Simulation summary

Task: estimate the PET-OMAD-S (machine-learned potential) result for a neutral vacancy on the N sublattice (site 3 of 6) in rhombohedral Hf<sub>6</sub>ZrCN<sub>6</sub> (R3m) (56-atom supercell, referenced to the pure elements).
Answer: defect formation energy 3.69 eV

Task: estimate the DFT (r2SCAN) result for monoclinic MgTl<sub>2</sub>SiTe<sub>2</sub>Se<sub>2</sub> (C2).
Answer: enthalpy of formation -0.63 eV atom⁻¹